Simulation summary

Compound  System  Theory  Nearest-neighbour C–Rh spacing (minimum) [Å]  net Bader charge of the C solute atom [e]  Segregation-induced normal expansion of the grain boundary, relative to the undecorated boundary [Å]
C at the Σ5 (310)[001] symmetric tilt grain boundary in fcc Rh  interstitial, 1.09 solute atoms per nm²  r2SCAN  1.95  -0.52  0.07